Simulation summary

At the r²SCAN level, heavily B-doped diamond (Fd-3m, doping concentration 5.5 × 10²¹ cm⁻³, 3.12% of C lattice sites) (periodic array of neutral dopants, at the undoped r2SCAN lattice, no spin-orbit coupling) (remark: not checked against measurements) shows a hole–dopant scattering potential (rms matrix element × cell volume) for states 1.25 Å⁻¹ apart and 0.82 eV from the band edge of 56 eV Å³.
At the TASK on r2SCAN geometries level, InSb (space group F-43m) doped with 4.5×10²⁰ cm⁻³ Sn occupying 3.12% of the Sb sublattice (periodic array of neutral dopants, at the undoped r2SCAN+rVV10 lattice, no spin-orbit coupling) (remark: not checked against measurements) shows a hole–dopant scattering potential (rms matrix element × cell volume) for states 0.48 Å⁻¹ apart and 0.25 eV from the band edge of 97 eV Å³.
At the TASK on r2SCAN geometries level, InSb (space group F-43m) doped with 4.5×10²⁰ cm⁻³ Cd occupying 3.12% of the In sublattice (periodic array of neutral dopants, at the undoped r2SCAN+rVV10 lattice, no spin-orbit coupling) (remark: not checked against measurements) shows a hole–dopant scattering potential (rms matrix element × cell volume) for states 0.48 Å⁻¹ apart and 0.25 eV from the band edge of 55 eV Å³.
According to r²SCAN, ZnTe (F-43m) with Na on 3.12% of the Zn sites (5.6×10²⁰ cm⁻³) (periodic array of neutral dopants, at the undoped r2SCAN+rVV10 lattice, no spin-orbit coupling) (remark: not checked against measurements) has a hole–dopant scattering potential (rms matrix element × cell volume) for states 0.52 Å⁻¹ apart and 0.21 eV from the band edge of 63 eV Å³.